Calculated properties

TaMo2ReS8 (Pmm2), -1% (010) biaxial strain by DFT (LDA) (remark: doubtful) => electron effective mass 0.58 m_e
ScBiAl2O6 (R3), uniaxially strained by -0.8% along [0001] by DFT-PBE => electron effective mass 0.62 m_e
YAl3O6 (R3) by DFT-PBE => electron effective mass 0.41 m_e
BaSrTiPbO6 (Pmm2) by DFT (r2SCAN) => electron effective mass 0.51 m_e
SnCdO2 (P4mm) by LDA+U => electron effective mass 0.36 m_e
ZrTiO4 (I-4m2), +2% (001) biaxial strain, out-of-plane dimension fixed by PBEsol+D3(BJ)-ATM => electron effective mass 0.74 m_e
TiO2-II (Pbcn), +3% biaxial strain in the (010) plane by GFN1-xTB (tight binding) (remark: doubtful) => electron effective mass 3.08 m_e [measured: unstrained TiO2 (anatase, I41/amd): electron mass 1 m_e (single crystal)]
LuYO3 (P3m1) by DFT-PBEsol => electron effective mass 0.80 m_e
Pb2TiHfO6 (P4/mmm) by DFT-PBEsol (remark: doubtful) => electron effective mass 0.75 m_e
Na3In2Cl5 (C2/m), at the lattice parameters of Na3Ag2Cl5 by AM05 (remark: doubtful) => electron effective mass 0.65 m_e
LiInW2O8 (P2) by DFT-PBEsol (remark: doubtful) => electron effective mass 2.65 m_e
trirutile-type MgTa2O6, ε = +1.6% along [001], all other strain components zero by DFT-PBE (remark: doubtful: the k-points may have missed a band edge, or a crossing of bands) => electron effective mass 1.35 m_e
CdGe2I6 (P-3m1), +3% (0001) biaxial strain, out-of-plane dimension fixed by GLLB-SC (remark: doubtful) => electron effective mass 0.35 m_e
cubic CsPbCl3 (Pm-3m), at 2 GPa by PBE+D3(BJ) => electron effective mass 0.24 m_e
GaInAl2N4 (P4/mmm), under an applied pressure of 4 GPa by PBE+D3 => electron effective mass 0.27 m_e
SnMgS2 (P4mm) by DFT (LDA) => electron effective mass 0.35 m_e
Y5Ga2N7 (R3m) by DFT-PBEsol => electron effective mass 0.18 m_e
ZnGaAlO4 (Imma), +0.5% (001) biaxial strain by DFT-PBEsol => electron effective mass 0.29 m_e
Nb2O5 (Cm) by WC => electron effective mass 3.09 m_e [measured: Nb2O5 (phase not stated): electron mass 3 m_e (density-of-states)]
Ta2O5 (Cm), [001], [010] shear strain component = +0.75% by LAK => electron effective mass 2.58 m_e
Ba3Y2O5F2 (I4/mmm), at the lattice parameters of Ba3In2O5F2 by DFT-PBEsol => electron effective mass 0.66 m_e
SrZnO2 (Pnma) by DFT-PBE => electron effective mass 0.31 m_e
Al6PAs4Sb (R3) by mBJ => electron effective mass 0.20 m_e
In2GaAlAs4 (Pmm2), -0.8% (100) biaxial strain by PBE+D4 => electron effective mass 0.03 m_e